Calculated properties

| formula | symmetry | functional | absorption of a small sphere in water (400 to 700 nm) [μm²/μm³] | absorption of a small sphere in water (700 to 1350 nm) [μm²/μm³] |
|---|---|---|---|---|
| Ga1 La2 Si1 | Amm2, no. 38 | DFT (r2SCAN) | 13 | 4.8 |